Calculated properties

| crystal | symmetry | theory | remark | formation energy [eV/atom] |
|---|---|---|---|---|
| YIn₃Te₄ | I422 | GGA-PBE | - | -0.44 |
| TiTaGe₂ | P4/mmm | r²SCAN | - | -0.17 |
| Al₂NP | P6̄m2 | LDA | doubtful: it includes the strain energy of another functional's geometry | -0.04 |
| AlB₃N₄ | Imm2 | MACE-MPA-0 (machine-learned potential) | doubtful: it includes the strain energy of another functional's geometry | -0.89 |